Simulation summary

Task: estimate the r2SCAN molecular dynamics result for a recoiling As atom in AlAs [F-43m] (bonded to 4 Al, 144-atom cell at 0 K, kicked along [-0.2 -1 -0.57], 29° from pointing at a bonded neighbour, on a line that passes 1.2 Å from the Al atom 2.1 Å ahead, one trajectory after a recoil of 29.7 eV).
Answer: time to peak potential energy 155.3 fs, distance between the recoiling atom and its original site at the time of maximum PE 4.75 Å, minimum Al–Al distance reached in the cell 2.31 Å, minimum Al–As distance reached in the cell 1.77 Å and minimum As–As distance reached in the cell 1.92 Å

Task: estimate the r2SCAN molecular dynamics result for a recoiling F atom in AlF3 (α-AlF3 structure, bonded to 2 Al, 176-atom cell at 0 K, kicked along [-0.74 -0.26 1 0.58], 97° from pointing at a bonded neighbour, on a line that passes 0.1 Å from the F atom 2.9 Å ahead, one trajectory after a recoil of 24.8 eV).
Answer: time to peak potential energy 81.7 fs, distance between the recoiling atom and its original site at the time of maximum PE 2.93 Å, minimum Al–Al distance reached in the cell 2.96 Å, minimum Al–F distance reached in the cell 1.55 Å and minimum F–F distance reached in the cell 1.29 Å